According to r²SCAN+rVV10, Ba₃Ir₄Ge₄(310) surface (I4̄3m) has a surface energy of 1.22 J/m².
According to r2SCAN, RaPtSi(0001) surface (P6̄m2) has a surface energy of 0.81 J/m².
According to r²SCAN+rVV10, the (103) surface of BaCu2S2 (I4/mmm) has an ionization energy of 3.55 eV.
At the HSE06+D3 level, Sc₂CO (R3̄m) shows a volume of 11.5 Å³ per atom.
According to HSE06, HfGeN₂ (R3m) has a theoretical band gap of 1.56 eV.
At the PBE level, hcp Sc(0001) surface (P6₃/mmc) shows a surface energy of 1.27 J/m².
At the PET-MAD, on structures that it relaxed and DFT didn't level, the (001) surface of MgZrCu2Sn2 (P-4m2) (remark: on the first side of (001), with the saddle 0.17 eV below the gas) shows a barrier to splitting gaseous H2 by a learned potential, which relaxed the structures of 0.00 eV.
At the r²SCAN+rVV10 level, CsPd₂P₂ (I4/mmm) shows a density of 5.73 g/cm³, an energy above competing phases of 65 meV/atom, a cohesive energy of 3.87 eV/atom and a states at Fermi level of 0.43 per eV per atom.
At the RPBE level, the (100) surface of CeRh3B (Pm-3m) shows an adsorption energy of N by RPBE of -0.62 eV, an adsorption energy of O by RPBE of -1.10 eV and an adsorption energy of N less that of O by RPBE of 0.47 eV.
According to r²SCAN+rVV10, TlAlI₄ (P2₁/m) has a density of 4.93 g/cm³, an energy above competing phases of 42 meV/atom and a cohesive energy of 2.73 eV/atom.
According to HSE06, LaBi₂O₄Br (P4/mmm) has a theoretical least direct gap of 2.83 eV.
At the r²SCAN+rVV10 level, LiCu₄Cl₅ (I4̄) shows a volume of 19.0 Å³ per atom.
At the r2SCAN level, CeIr₂Zn₂ (I4/mmm) (remark: the magnetic order is undecided) shows a largest atomic moment of 0.89 μB, a magnetisation of 0.12 T, a size of the spin polarisation at Fermi level of 28 % and a lead of parallel spins over the best other order of 2 meV per magnetic atom.
According to r2SCAN, Sr₂PN₃ (Cmcm) has a density of 4.55 g/cm³, an energy above competing phases of 96 meV/atom and a cohesive energy of 4.67 eV/atom.
According to r2SCAN, BiRh₂Te₂ (P6₃/mmc) has a volume of 23.6 Å³ per atom.
According to r2SCAN, Ra₂ZnMoO₆ (Fm3̄m) has a density of 8.45 g/cm³, an energy above competing phases of 11 meV/atom and a cohesive energy of 5.20 eV/atom.
According to r2SCAN, Cu2ZnSiS4 (Pnma) has a magnetic moment of 0.00 μB per atom.
At the r²SCANh level, CrVO4-type InPO₄ shows a theoretical band gap of 4.32 eV. Measurements on it find a band gap of 3.8 eV.
At the PBE level, LiTiO₂(001) surface (I4₁/amd) shows a surface energy of 0.75 J/m².
At the PBE plus HSE06's difference at one k-point, with HSE06 band edges level, 4 micron thick silicon with a doping level of 6.2E14/cm³ and containing Te-Sn centers shows a first level above the valence edge of 0.672 eV and a last level's depth under the conduction edge of 0.193 eV.
At the VASP (PBEsol with hybrid band edges) level, GaAs with Zn impurities at 10^19.9 cm⁻³, grown at 1000 °C under conditions corresponding to 0.65 on a scale from anion-poor (0) to anion-rich (1) shows a log10 of the holes per cm³ of 19.89, an acceptor level of 0.0223 eV, a log10 of the solubility per cm³ of 20.52 and a supersaturation of -0.260 eV.
At the Quantum ESPRESSO (PBE, equivalent core) level, Cl–Si(O)(O)–O–Si–NH2 dimers at +0.5% strain shows a O 1s shift of 0.00 eV and a Si 2p shift of the right atom of 1.64 eV.
At the r²SCAN+rVV10 level, NiSe₂ (Fd3̄m) shows a magnetic moment of 0.00 μB per atom.
According to r2SCAN, Pt4Cd4Si (Cmmm) has a density of 13.37 g/cm³, an energy above competing phases of 118 meV/atom, a cohesive energy of 3.91 eV/atom and a states at Fermi level of 0.27 per eV per atom.